Calculations on TiSi2 (Strukturbericht C54), (113) twin boundary, B on Si site (substituting on the most compressed Si site, one solute atom per 0.72 nm², with a the shortest axis and c the longest) with DFT-r2SCAN (remark: not checked against measurements) yield a segregation energy from a substitutional site in bulk TiSi2 (negative if bound) of -1.28 eV.

Calculations on Sb substituting for Si at the coherent interface of C54 TiSi2(001) with O-terminated α-quartz SiO2(0001) (substituting for Si 1.5 Å from the interface plane, one solute atom per 0.59 nm², matched at 1:1 surface cells, rotated by 0.1°, SiO2 strained by -2.9% and -3.4%, with a the shortest axis and c the longest) with DFT-r2SCAN (remark: not checked against measurements; an idealized interface, with no sites tried inside the SiO2) yield a segregation energy from a substitutional site in bulk TiSi2 (negative if bound) of -0.03 eV.

Calculations on S substituting for Ti at the coincidence interface of C54 TiSi2(001) with Si-terminated 3C-SiC(111) (substituting for Ti 3.3 Å from the interface plane, one solute atom per 0.59 nm², matched at 3:7 surface cells, rotated by 10.7°, SiC strained by 1.6% and 1%, with a the shortest axis and c the longest) with DFT-r2SCAN (remark: not checked against measurements; an idealized interface, with no sites tried inside the SiC; the solute relaxes over 1 Å off that site) yield a segregation energy from a substitutional site in bulk TiSi2 (negative if bound) of -1.29 eV.